Calculated properties

With r2SCAN, we obtain for Sr2Bi2ZnTi3O12 [Pc] a formation energy of -2.69 eV/atom. Calculations on Sc4GeS3 [Pmmm] with r2SCAN yield a formation energy of -1.85 eV/atom. With r2SCAN+U, we obtain for BiNiO3 [P212121] a formation energy of -1.17 eV/atom. Calculations on Bi6ThO12 [P1] with r2SCANh yield a formation energy of -1.62 eV/atom.